First-principles data

## zinc-blende ZnS, under uniaxial strain of -1.6% in the [001] direction
SCAN results
harmonic mean of the directional hole effective masses: 0.390 m0
observed: unstrained ZnS (zincblende, F-43m): hole mass = 0.59 m_e (300 K)

## Ga6PAs5 in Cm, -2.25% biaxial strain in the (001) plane
r²SCAN+D3(BJ) results
me*: 0.06 m0

## Zn2STe in P-4m2, tetragonal, under biaxial strain of -2.25% in the (110) plane
GW (G₀W₀@PBE) results
calculated band gap Eg: 1.58 eV
observed: unstrained ZnS0.5Te0.5 (alloy): band gap = 2.36 eV

## Sn4AsF4Cl in Cm, +3% biaxial strain in the (010) plane, other dimensions held
rev-vdW-DF2 results
calculated minimum direct band gap: 0.775 eV

## In2Ga2N3As in Pm, monoclinic
DFT-PBE results
elastic-constant Debye temperature TD: 371.9 K

## scandium gallium nitride Sc2GaN3 in Immm, orthorhombic, under uniaxial strain of +3.6% in the [100] direction
GW (G₀W₀@PBE) results
calculated band gap Eg: 1.81 eV

## zinc indium aluminum oxide Zn3InAlO6 in R3m, rhombohedral, at p = 6 GPa
DFT-PBEsol results
volume: 11.5 Å³ per atom

## scandium aluminum nitride ScAl3N4 in Cm, monoclinic, fixed GaAl3N4 cell
DFT-r2SCAN results
calculated band gap Eg: 4.53 eV